Simulation summary

surface step NH<sub>3</sub>* + F* ⟶ NH<sub>2</sub>* + HF* on CoSi<sub>2</sub>(111) terminated by Si | harmonic transition-state theory on RPBE//rev-vdW-DF2 | log10(k<sub>rev</sub>/s⁻¹) at 300 °C, per site at unit coverages 9.0
clean Si(100)-p(2×2) surface with asymmetric dimers, C atom (bonded to O and Mo, and to Si of the surface) of intact adsorbed Mo(CO)6, surface coverage 0.85 nm⁻² | HSE06 ΔSCF on r²SCAN+rVV10 geometries (remark: not checked against measurements; at best metastable, as a reacted form is lower; less sure, as electrons probably drifted into a level that the hole pulls down) | core-level C 1s binding-energy shift (relative to C bonded to O and Mo in gaseous hexacarbonylmolybdenum) -3.05 eV